Task: estimate the DD-RSH-CAM result for the point defect H_i in barium tetratitanate (space group Pmmn).
Answer: zero phonon line (hole capture at charge 0) 4.08 eV, relaxation energy (hole capture at charge 0) 1.19 eV, mean phonon energy (hole capture at charge 0) 88 meV, lower bound on the Huang Rhys factor (hole capture at charge 0) 13.6, classical barrier to nonradiative capture (hole capture at charge 0) 1.75 eV and emission peak if radiative (hole capture at charge 0) 2.89 eV